First-principles data

compound  space group  theory  result
Na$_{2}$TiSnF$_{8}$  Cmmm, no. 65  r2SCAN meta-GGA  theoretical energy gap 1.7 eV
Cs$_{2}$NaAlP$_{2}$  Ibam, no. 72  r2SCAN+rVV10  V$_{zz}$ at the P nucleus -2.36 ×10²¹ V/m²; EFG asymmetry parameter η at the P site 0.36
C$_{26}$H$_{26}$Cd$_{2}$N$_{4}$O$_{10}$  P-1, no. 2  r2SCAN+rVV10  hole effective density of states (Nv) at 300 K 1.9e+21 per cm³; energy spacing of the two uppermost valence bands 0.00 eV
DyCoC$_{2}$  Amm2, no. 38  r2SCAN meta-GGA  dip position in the reflection spectrum 560 nm; dip reflectance 33 %
Ba2Mg6Al3  P-62m  r2SCAN meta-GGA  size of the Al NMR quadrupolar coupling C$_{Q}$ 2.92 MHz; highest ν$_{NQR}$(Al) 0.868 MHz
Sn3(P2O7)2  P21/c  r2SCAN meta-GGA  n-type DOS effective mass 7.2 mₑ; effective conduction band density of states (300 K) 4.8e+20 per cm³; CB1–CB2 separation 0.00 eV; hole effective mass 7.1 mₑ; hole density-of-states effective mass 7.7 mₑ; hole effective density of states (Nv) at 300 K 5.4e+20 per cm³
Rb$_{2}$UO$_{2}$Cl$_{4}$·2H$_{2}$O  P-1, no. 2  r2SCAN meta-GGA  elastic tensor component C$_{44}$ 7.0 GPa; elastic tensor component C$_{55}$ 8.1 GPa; elastic tensor component C$_{66}$ 4.2 GPa; elastic tensor component C$_{14}$ -3.6 GPa; elastic tensor component C$_{15}$ -0.5 GPa; elastic tensor component C$_{16}$ -0.2 GPa
warwickite MgGaO(BO$_{3}$)  -  r2SCAN shifted to the HSE06 gap  direct absorption edge (α = 1 μm⁻¹) 5.44 eV; theoretical absorption onset relative to the band gap 0.15 eV; direct absorption edge (α = 10 μm⁻¹) 7.08 eV; optical absorption coefficient for vertical transitions at a wavelength of 589 nm 0.00 per μm; ideal PCE at 0.5 μm absorber thickness (direct transitions only) 0.0 %
La4CNF2  P2/m  r2SCAN meta-GGA  per-atom electron population of the occupied N(2p) states 3.9; centre of gravity of the occupied N 2p states with respect to the Fermi energy -3.29 eV; per-atom electron population of the occupied F(2p) states 5.5; centre of gravity of the occupied F 2p states with respect to the Fermi energy -8.04 eV
Ti$_{2}$CoP  P2$_{1}$/m, no. 11  r2SCAN meta-GGA  ρλ product along the least favorable axis 19.8 ×10⁻¹⁶ Ω m²
CsPbPdF$_{6}$  Imma, no. 74  r2SCAN meta-GGA  n-type DOS effective mass 2.8 mₑ; effective conduction band density of states (300 K) 1.1e+20 per cm³; separation between the lowest conduction band and the next one of the same spin 0.09 eV; hole effective mass 1.6 mₑ; hole density-of-states effective mass 3.0 mₑ; hole effective density of states (Nv) at 300 K 1.3e+20 per cm³
C$_{9}$H$_{11}$FN$_{6}$O$_{2}$  P-1, no. 2  r2SCAN+rVV10  V$_{zz}$ at the F nucleus 28.4 ×10²¹ V/m²; EFG asymmetry parameter η at the F site 0.06
HfCo$_{6}$Ga$_{6}$  Immm, no. 71  r2SCAN meta-GGA  theoretical energy gap 0.0 eV
KScSe4  P4/nbm  r2SCAN+rVV10 shifted to the HSE06 gap  index of refraction at 589 nm for light polarized perpendicular to the c-axis 3.58; refractive index n in the crystallographic c direction at λ = 589 nm 2.47
Sr$_{3}$Pd$_{3}$Zn  Cmcm, no. 63  r2SCAN meta-GGA  atomic volume 25 Å³/atom
Ga3Ge  I4/mmm  r2SCAN meta-GGA  formation energy per atom 0.2 eV per atom